DFT results

* YInO3 (#155): PBEsol frequency of the lowest Γ-point optical mode (negative values denote imaginary frequencies) 134.2 cm⁻¹